Co(CF$_3$)(CO)$_2$⁻ + CO dissociation channel of gas-phase Co(CF$_3$)(CO)$_3$⁻ / ωB97M-V//ωB97X-D3(BJ) (remark: not checked against measurements; the double hybrid and the other functionals disagree) / dissociation energy at 0 K: 1.17 eV
substrate-free Hf$_{0.5}$Zr$_{0.5}$O$_2$ film 6 cation layers thick, cut parallel to the ($\bar{1}$11) plane of the monoclinic P21/c crystal, Hf and Zr in alternate planes, bare, doped with 2 In for Hf and 1 O vacancy per 44 Å² cell, dopants in the middle layers / r2SCAN+rVV10 (remark: not checked against measurements) / mean change on doping in the bond vectors of cation layer 1 (counted from the surface, mean of both faces): 0.02 Å / mean change on doping in the bond vectors of cation layer 2 (counted from the surface, mean of both faces): 0.04 Å / mean change on doping in the bond vectors of cation layer 3 (counted from the surface, mean of both faces): 0.24 Å